Calculated properties

1. a free-standing (0001) film of 7 cation layers cut from α (corundum, R-3c) Al2O3, indexed on a 4.8 × 4.8 × 13.0 Å cell, 2×2 cell, bare, doped with 2 N for O and 1 O vacancy per 78 Å² cell, dopants in the second cation layer: PBEsol on r²SCAN+rVV10 geometries (remark: the same calculation in r2SCAN+rVV10 missed its lab check; includes a move of the O vacancy to the surface) ΔE_seg referenced to the centre of the slab (negative favours segregation) -0.970 eV per N